Calculated properties

a-SiO2 surface at a coverage of 4.1 OH/nm², band of the O-H stretch of hydrogen-bonded OH bonded to Si (the highest in wavenumber of 3 such; one mode per cell) at the reacting site after the step O-H* + SiMe3(NMe2) → O-SiMe2(NMe2)* + CH4, 1.5 nm² cell | rev-vdW-DF2 (remark: such values missed their lab check in r2SCAN+rVV10; one small patch, and a learned potential made the glass; the product may have lower forms) | harmonic wavenumber: 3255 cm-1
Si(001)-2×1 without spectator adsorbates, band of the bend of GeH bonded to three Si (2 modes per cell) at the reacting site before the step H* + H* → H2(g) (at neighbouring atoms of two dimers in one row (Si-H and Ge-H)), 2.4 nm² cell | rev-vdW-DF2 | harmonic wavenumber (intensity-weighted mean): 541 cm-1